DFT (PBE) run on VNbO4 [P21/c] (remark: doubtful: it includes the strain energy of another functional's geometry) finished: formation energy from the elements = -2.5 eV atom⁻¹
DFT (PBE) run on V4Fe2C [Fd-3m] finished: formation energy from the elements = -0.3 eV atom⁻¹
rev-vdW-DF2 run on Ga3Al2InN6 [P31m] finished: formation energy from the elements = -0.8 eV atom⁻¹
SevenNet-l3i5 (machine-learned potential) run on PdNi6In5 [Imm2] finished: formation energy from the elements = -0.2 eV atom⁻¹
PET-MAD-S 1.6 (machine-learned potential) run on Sr6CN2S [P4/mmm] finished: formation energy from the elements = -0.5 eV atom⁻¹
DFT (PBE) run on NaLaPd10 [P6/mmm] (remark: doubtful: it includes the strain energy of another functional's geometry) finished: formation energy from the elements = -0.3 eV atom⁻¹
PBE+D3(BJ) run on AlBNAs [P-6m2] finished: formation energy from the elements = -0.2 eV atom⁻¹
r2SCAN+D3(BJ) run on AsNbS4 [I-4] finished: formation energy from the elements = -0.5 eV atom⁻¹